With r2SCAN+rVV10, we obtain for monoclinic CuAlTeSe (Cc, No. 9) a computed band gap of 1.54 eV.
With r2SCAN meta-GGA, we obtain for tetragonal Ag2CdSiS4 (I-42m, No. 121) a volume of 22.3 Å³/atom.
With r2SCAN meta-GGA, we obtain for orthorhombic YMnGe (Pnma, No. 62) a density of 5.98 g/cm³, an energy above competing phases of 11 meV/atom, a cohesive energy of 4.45 eV/atom and a states at Fermi level of 0.50 per eV per atom.
With vdW-DF3-opt2, we obtain for trigonal Ta2NbTe6 (P-31m, No. 162) a magnetic moment of 0.00 μB/atom.
Calculations on a He_i center in hexagonal TiAs (P6_3/mmc, No. 194) with r2SCAN meta-GGA (remark: in a cell of 24 atoms) yield a binding energy of one added He atom of -2.62 eV and a volume that one added He atom takes up of 7.4 Å³.
Calculations on Ba3GaO5 (I4/mcm) with r2SCAN meta-GGA yield a volume of 17.2 Å³/atom.
Calculations on tetragonal Pt5SiSb(001) (P4/mmm, No. 123) with r2SCAN meta-GGA yield a surface energy of 1.22 J/m2.
Calculations on trigonal Li5Bi (P-3m1, No. 164) with r2SCAN meta-GGA yield an elongation of the equilibrium shape of 1, a flatness of the equilibrium shape of 1.083, a share of the equilibrium shape on its main form of face of 24 %, a mean surface energy of the equilibrium shape of 0.54 J/m², a formation energy of a 5 nm particle of -0.322 eV per atom and a sphericity of the equilibrium shape of 0.96.
With DD-r2SCANH with spin-orbit coupling, we obtain for Rb2Ca2(SO4)3 langbeinite a computed band gap of 10.03 eV.
Calculations on monoclinic ordered ZnSnAs1.5P0.5(20-1) (C2, No. 5) with r2SCAN meta-GGA yield a surface energy of 0.70 J/m2.
With r2SCAN meta-GGA, we obtain for monoclinic Ag2Zn3F8 (C2/m, No. 12) a formation energy of -2.10 eV/atom.
Calculations on orthorhombic LiGe3P3 (Pmc2_1, No. 26) with r2SCAN meta-GGA yield a shear modulus of 24 GPa and a Young's modulus of 59 GPa.
Calculations on monoclinic YNi3Si2 (C2/m, No. 12) with r2SCAN meta-GGA yield a density of 6.39 g/cm³, an energy above competing phases of -6 meV/atom, a cohesive energy of 5.34 eV/atom and a states at Fermi level of 0.47 per eV per atom.
Calculations on tetragonal SrZnIn3(112) (I4mm, No. 107) with r2SCAN meta-GGA yield a surface energy of 0.63 J/m2.
Calculations on CaMn(C3H2O4)2·4H2O (C2/c) with r2SCAN+U+rVV10 (remark: the magnetic order is undecided) yield a magnetic moment of 0.16 μB/atom.
Calculations on a v_Cu^{0} center in tetragonal CuCd2GaTe4 (I-42m, No. 121) with r2SCAN meta-GGA yield a change of the net moment by a vacancy of 0.00 μB.
Calculations on orthorhombic Zr4InN2(023) (Cmcm, No. 63) with r2SCAN meta-GGA yield a surface energy of 1.68 J/m2.
Calculations on tetragonal Mg2Ag5Cd (P4/mmm, No. 123) with r2SCAN+rVV10 (remark: 45% if the elements aren't told apart) yield a share of the equilibrium shape on its main form of face of 26 %.
With Slack's formula on r2SCAN's elastic constants, we obtain for La8YSc7O24 (P-1) a lattice thermal conductivity at 300 K by Slack's formula of 5.0 W/(m K).
Calculations on orthorhombic MnFeB2 (Pmc2_1, No. 26) with r2SCAN meta-GGA yield a bulk modulus of 192 GPa.
With the study of doping limits (r2SCAN+rVV10, against HSE06's band edges), we obtain for Ga4GeSb2Te (I-42m) a n-type doping limit below the conduction-band bottom of 0.58 eV and a p-type doping limit above the valence-band top of -0.05 eV.
Calculations on tetragonal PrIr2Si (I4_1/amd, No. 141) with r2SCAN meta-GGA yield a volume of 18.7 Å³/atom.
Calculations on orthorhombic Lu7Pd2Te2(010) (Imm2, No. 44) with r2SCAN meta-GGA yield a surface energy of 0.93 J/m2.
Calculations on monoclinic BaP3 (C2/m, No. 12) with r2SCAN meta-GGA yield a bulk modulus of 46 GPa.
With r2SCAN meta-GGA, we obtain for trigonal Sr17ScCu18P18 (P-3m1, No. 164) a bulk modulus of 73 GPa.
Calculations on orthorhombic CsGdZnTe3(010) (Cmcm, No. 63) with HSE06, as a correction to r2SCAN+rVV10 yield an ionisation energy by HSE06 of 3.13 eV and an electron affinity by HSE06 of 1.09 eV.
With HSE06 hybrid DFT, we obtain for monoclinic Ca3Al2P4 (C2/c, No. 15) (carriers: electrons) a least vertical distance from the electrons' band to the next, near its edge, in HSE06, up to 5 eV of 0.17 eV.
Calculations on the (103) surface of Ca2PdAg (P4/mmm) with r2SCAN meta-GGA yield a work function of 2.91 eV.
With the study of doping limits (r2SCAN+rVV10, against HSE06's band edges), we obtain for Na4TeO5 (P-1) a n-type doping limit below the conduction-band bottom of -0.47 eV and a p-type doping limit above the valence-band top of 0.74 eV.
With r2SCAN meta-GGA, we obtain for monoclinic Zn2Ni3SnO8 (C2/m, No. 12) a largest atomic moment of 1.59 μB, a magnetisation of 0.32 T, a size of the spin polarisation at Fermi level of 100 % and a lead of parallel spins over the best other order of 12 meV per magnetic atom.
Calculations on orthorhombic Y6CoTe2(011) (Amm2, No. 38) with r2SCAN meta-GGA yield a work function of 2.96 eV.
Calculations on rhombohedral Zr2Ru5Si3 (R-3m, No. 166) with r2SCAN meta-GGA yield a computed least direct gap of 0.28 eV and a computed band gap with spin-orbit coupling of 0.00 eV.